Computed values

rev-vdW-DF2//r2SCAN+rVV10 run on Ge(100)-(2×1), with one H on each dimer atom, etch step (*Ge)2(*GeH)Ge• + HCl(g) → (*Ge)2(*GeH)GeCl + H(g) (the dangling bond taking Cl from HCl), 1.28 nm² cell (remark: not checked against measurements) finished: adsorption energy before reaction (negative if bound) = -0.24 eV, reaction energy (from the separated reactants to the separated products) = 0.94 eV, reaction energy (from the separated reactants to the adsorbed products, before desorption) = 0.90 eV, desorption energy of the gaseous product = 0.03 eV
HSE06-D3(BJ)//r2SCAN+rVV10 run on amorphous SiO2 with 4.1 F per nm², ligand transfer F* + AlH(CH3)2 → H* + AlF(CH3)2, which hands H to a top Si atom (originally bonded to 3 O and 1 F), 1.45 nm² cell (remark: not checked against measurements; one patch of a glass that a learned potential made; the surface is metastable, as it has a lower form) finished: adsorption energy before reaction (negative if bound) = -0.71 eV, reaction energy (from the separated reactants to the separated products) = -0.51 eV, reaction energy (from the separated reactants to the adsorbed products, before desorption) = -0.76 eV, desorption energy of the gaseous product = 0.25 eV
RPBE//r2SCAN+rVV10 run on Si(100)-2×1 with both atoms of every dimer capped by a single H, reaction Si-H* + Cu(dmap)2 → Si-Cu(dmap)* + Hdmap (ligand exchange on a hydrogen-ended surface; dmap = 1-dimethylamino-2-propoxo), surface cell area 1.18 nm² (remark: not checked against measurements) finished: adsorption energy before reaction (negative if bound) = 0.49 eV, reaction energy (from the separated reactants to the separated products) = 0.17 eV, reaction energy (from the separated reactants to the separated products, at the best site found) = 0.35 eV, reaction energy (from the separated reactants to the adsorbed products, before desorption) = 1.01 eV, desorption energy of the gaseous product = -0.84 eV
rev-vdW-DF2//r2SCAN+rVV10 run on β-Si3N4(0001) with 6.0 NH2 and 6.0 NH per nm², etch step (*N)2(*NH)SiCl + Cl2(g) → (*N)(*NH)SiCl2 + *NCl (Cl2 breaking the Si-N back bond (to *N)), 1.50 nm² cell (remark: not checked against measurements) finished: adsorption energy before reaction (negative if bound) = -0.76 eV, reaction energy (from the separated reactants to the product) = 2.82 eV, reaction energy (from the separated reactants to the product, at the best site found) = 2.36 eV